Simulation summary

compound & space group & system & functional & work function φ [eV] \\
\hline
AgCu$_3$ intermetallic & P4/nmm & (100) surface, 4.1 Å film & SG4 & 4.17 \\
Ni$_6$BSn$_2$ & Fm$\bar{3}$m & (111) surface, 17.4 Å film & r2SCAN & 4.82 \\
ZrCu2Ga & Fm-3m & (110) surface, 6.5 Å film & r2SCAN+SOC & 4.39 \\
Pt$_4$Cu intermetallic & I4/m & (110) surface, 12.9 Å film & r2SCAN & 5.36 \\
Pd8Al2Sb & C2/m & (100) surface, 19.8 Å film & r2SCAN+SOC & 4.55 \\
MgIr$_8$ intermetallic & - & film, in (110) orientation,, about 12 Å thick ({100} on the underlying cubic axes), with Pt for the outermost Ir & PBEsol & 5.43 \\
In$_2$Sn$_7$ intermetallic & P$\bar{3}$1m & (10$\bar{1}$0) surface, 14.8 Å film & PBEsol & 4.04 \\
Ag6ZnGa5 & C2/m & (010) surface, 8.7 Å film & r2SCAN & 4.30 \\